DFT results

| Compound | Space group | Functional | Remark | Result |
|---|---|---|---|---|
| Y2Se2S | P-1, no. 2 | r2SCAN | - | harmonic average of the effective mass of holes over crystal directions 0.585 m0; max. Γ phonon freq. (computed cell) 279.3 cm^-1; energy relative to the composition-weighted average of Y2Se3 and Y2S3 in their C2/m forms -1.570 meV/atom |
| NaTlCdTe2 | C2/m | HLE16 | - | harmonic average of the effective mass of holes over crystal directions 0.843 m0 |
| ZrGe2N4 | R3m | PBEsol | doubtful | harmonic average of the effective mass of holes over crystal directions 1.204 m0 |
| SbN2F5 | Immm, no. 71 | rVV10 | doubtful | harmonic average of the effective mass of holes over crystal directions 5.143 m0 |
| MgAg2GeS4 | P-42m, no. 111 | r2SCAN | doubtful: two programs disagree under PBEsol | harmonic average of the effective mass of holes over crystal directions 1.455 m0 |
| CsTlK2I4 | P2/m | r2SCAN+rVV10 | doubtful | harmonic average of the effective mass of holes over crystal directions 1.993 m0 |
| Li2PbGeTeS2Se | Cm | MS2 | - | harmonic average of the effective mass of holes over crystal directions 0.371 m0 |
| Be2Zn2TeS3 | Pm, no. 6 | SG4 | doubtful | harmonic average of the effective mass of holes over crystal directions 0.423 m0 |
| ordered Sn0.5Ge0.5S2 | P-42c, no. 112 | TASK | - | harmonic average of the effective mass of holes over crystal directions 2.046 m0 |
| NaScS2O8 | P-3m1, no. 164 | r2SCAN | doubtful | harmonic average of the effective mass of holes over crystal directions 3.903 m0 |
| Cd3Hg2S3Se2 | R3m, no. 160 | r2SCAN | - | harmonic average of the effective mass of holes over crystal directions 0.124 m0 |
| KLiMgTe2 | I-4m2, no. 119 | LDA | - | harmonic average of the effective mass of holes over crystal directions 0.661 m0 |
| Na4Au2PAs | Amm2, no. 38 | PBEsol | doubtful: the gap is so narrow that the bands may be inverted | harmonic average of the effective mass of holes over crystal directions 0.298 m0 |
| CdAl2Te2Se2 | C2 | r2SCAN | doubtful | harmonic average of the effective mass of holes over crystal directions 0.417 m0 |
| In4GaP4As | I-4m2 | mTASK | - | harmonic average of the effective mass of holes over crystal directions 0.207 m0 |
| CsZnCdBO3Cl2 | R3 | r2SCAN | - | harmonic average of the effective mass of holes over crystal directions 2.438 m0; max. Γ phonon freq. (computed cell) 1247 cm^-1; energy relative to the composition-weighted average of CsZn2BO3Cl2 and CsCd2BO3Cl2 in their R32 forms -1.759 meV/atom |
| CsNaZnO2 | C2/c, no. 15 | PBEsol+D3(BJ) | - | harmonic average of the effective mass of holes over crystal directions 1.421 m0 |
| Ca2ZrTiN4 | P4mm, no. 99 | r2SCAN | - | harmonic average of the effective mass of holes over crystal directions 0.568 m0 |
| half-Heusler TiPdGe | - | PBEsol | - | harmonic average of the effective mass of holes over crystal directions 0.836 m0; isotropic shear modulus μ (Hill approximation) 55.17 GPa; Young's modulus E in the Hill approximation 147.5 GPa; elastic stiffness constant C11 194.8 GPa; elastic stiffness constant C12 128.4 GPa |
| Cs2PbZn2Te4 | C2/m, no. 12 | PBEsol | doubtful | harmonic average of the effective mass of holes over crystal directions 0.880 m0 |
| Sr3Sc2Cu2O5Se2 | I4/mmm, no. 139 | r2SCAN | - | harmonic average of the effective mass of holes over crystal directions 0.948 m0 |
| Pb4SSe2Te | Pmm2, no. 25 | TASK | - | harmonic average of the effective mass of holes over crystal directions 0.195 m0 |
| MgIn2S4 | I-4, no. 82 | r2SCAN | doubtful | harmonic average of the effective mass of holes over crystal directions 0.604 m0 |
| Ca2PbCl6 | C2/m | MS1 | - | harmonic average of the effective mass of holes over crystal directions 1.890 m0 |